Simulation summary

Within GGA-PBEsol, Ti4GaC2Se [P-6m2, no. 187] is found to have an elastic constant C33 of 297.5 GPa, an elastic constant C44 of 128.9 GPa, a Poisson's ratio (Hill average) of 0.190, a longitudinal speed of sound in a polycrystal of 7.538 km/s, a transverse speed of sound in a polycrystal of 4.662 km/s and an elastic Debye temperature of 647.5 K.

Within N12, Mg2CdZnO4 [R-3m] is found to have an elastic constant C33 of 311.9 GPa, an elastic constant C44 of 66.70 GPa, a Poisson's ratio (Hill average) of 0.291, a longitudinal speed of sound in a polycrystal of 6.726 km/s, a transverse speed of sound in a polycrystal of 3.651 km/s and an elastic Debye temperature of 560.1 K.